Computed values

amorphous SiO₂ surface bearing 4.1 OH groups per nm², reaction C5H9O2* + H* → tBuCOOH at a full inhibitor layer of pivalic acid (bound by tBuCOOH + OH* → C5H9O2* + H2O; 2.8 per nm²), A = 1.45 nm² per cell
functional: r²SCAN+rVV10
remark: this method missed its lab check on layers' densities and losses; an approximate top, which may be no true saddle; an unconfirmed saddle; one patch of a glass that a learned potential made; the saddle covers only part of the step; the slab has a lower form
activation energy: 1.29 eV